{"formula": "the aqueous equilibrium [Ru(OH)4(H2O)2] + C2H4O2 ⇌ [Ru(C2H3O2)(OH)3(H2O)2] + H2O", "case": "ligand, in any protonation state: acetate", "xc": "PBE0-D3(BJ)/SMD//B3LYP-D4 with 12 explicit outer waters", "remark": "not checked against measurements, and ωB97M-V/SMD's mean absolute error on binding constants is 2.5 log units", "decadic logarithm of Keq at 25 °C": 2.1}